Computed values

isotropic Eliashberg theory in r²SCAN predicts that intermetallic PrMg₅ in P6/mmm, hexagonal has a superconducting temperature by isotropic Eliashberg theory of 0.7 K.
r²SCAN+rVV10 gives fergusonite lanthanum niobate in C2/c, monoclinic a largest acousto-optic figure of merit for longitudinal sound of 6.20 10⁻¹⁵ s³/kg, a largest Brillouin figure n⁷p²/ρv of 241 10⁻⁹ m² s/kg, a change of the mean refractive index with pressure of 6.49 10⁻³ per GPa and a largest stress-optic coefficient of 10.33 per TPa.
G0W0 from r²SCAN gives Hf₃ZrN₄ (hafnium zirconium nitride) in R3̄m, rhombohedral (start: r²SCAN) a lifetime of electrons at 2 eV by G0W0 of 7.5 fs, an inelastic mean free path of electrons at 2 eV by G0W0 of 6.9 nm, a lifetime of holes at 2 eV by G0W0 of 6.7 fs, an inelastic mean free path of holes at 2 eV by G0W0 of 6.7 nm and an inelastic mean free path of electrons at 5 eV by G0W0 of 1.0 nm.
phonons at Γ and the response to a field (r²SCAN+rVV10) gives wurtzite InP in P63mc a static permittivity, as AMSET was given it of 12.0 and a polar phonon's effective energy of 42 meV.